* diamond cubic Si (Fd-3m, cubic), B–Fe complex (B_Si–Fe_i), charge 0, spin 3/2, about C3v symmetry, nucleus: Si with 1 B at 2.07 Å and 3 Si at 2.39 Å, 4.33 Å from the atom with the most spin: r2SCAN on HSE06 geometries Voronoi spin population of the atom 0.021 electrons